r2SCAN meta-GGA gives Ag2MnGaO4 (C2/m) a magnetic moment of 0.00 μB/atom.
r²SCANh predicts that Ba2CaPoO6 (C2/m) has a theoretical least direct gap of 3.34 eV, a theoretical band gap with spin-orbit coupling of 3.33 eV, a density of 6.56 g/cm³ and an energy above competing phases of -79 meV/atom.
r2SCAN meta-GGA gives KCuNpS3 (Cmcm) a bulk modulus of 36 GPa.
r²SCAN+U+rVV10 gives NbVBr2Cl2 (P2/c) a magnetic moment of 0.00 μB/atom.
r²SCAN+rVV10 predicts that SnICl (Pmn2$_1$) has a magnetic moment of 0.00 μB/atom.
G0W0 with spin-orbit coupling gives Rb$_2$IBr (R$\bar{3}$m) a theoretical band gap of 6.26 eV.
HSE06 hybrid DFT predicts that KAu3Tl2As2 (R-3m) has a theoretical least direct gap of 1.14 eV.
r2SCAN meta-GGA gives PbCu2O2 (C2/c) an electronic permittivity by r2SCAN of 7.99.
r2SCAN meta-GGA gives Pb$_2$Pt (I4/mcm) a magnetic moment of 0.00 μB/atom.
DFT (PBE) gives hollandite Ru$_4$KO$_8$ a magnetic moment of 0.00 μB/atom.
r2SCAN meta-GGA predicts that Pd$_2$RuNb (P4/mmm) has a magnetic moment of 0.00 μB/atom.
the free ion's multiplets gives WEu$_2$O$_2$N$_2$ (I4/mmm) a free f ion's effective moment at 300 K of 7.9 μB.
r²SCAN+rVV10 predicts that AgKCs$_2$Cl$_6$ (Fm$\bar{3}$m) has a theoretical least direct gap of 0.71 eV.
r2SCAN meta-GGA gives AgYGe (P$\bar{6}$2m) a density of 7.22 g/cm³, an energy above competing phases of -69 meV/atom, a cohesive energy of 4.34 eV/atom and a states at Fermi level of 0.10 per eV per atom.
HSEsol gives Li$_3$NaCl$_4$ (I$\bar{4}$2m) a formation energy of -1.94 eV/atom.
r2SCAN meta-GGA gives the (111) CsCl-type IrY surface a surface energy of 1.71 J/m2.
HSE06 hybrid DFT gives AuK$_3$O (Cmcm) a theoretical band gap of 1.64 eV.
r²SCAN+U gives Fe$_3$NiLiO$_6$ (C2) a formation energy of -1.62 eV/atom.
r²SCAN+rVV10 gives Tl3TaSe4 (I-43m) a shear modulus of 7.8 GPa and a Young's modulus of 21.2 GPa.
r2SCAN meta-GGA gives NaKO (P4/nmm) an electronic permittivity by r2SCAN of 2.91.
r²SCAN+U+rVV10 predicts that VTlHBr$_2$ (Pmn2$_1$) has a formation energy of -0.66 eV/atom.
r²SCAN+rVV10 predicts that HfScSe$_4$ (P2/m) has a density of 6.05 g/cm³, a cohesive energy of 5.11 eV/atom and a states at Fermi level of 0.396 per eV per atom.
r2SCAN meta-GGA predicts that RuUGe (Pnma) (remark: the crystal is unstable) has an energy given off in reacting with ice of 3.42 eV per molecule.
r2SCAN meta-GGA predicts that Ta$_2$Mn$_4$O$_9$ (P$\bar{3}$c1) has a volume of 11.6 Å³/atom.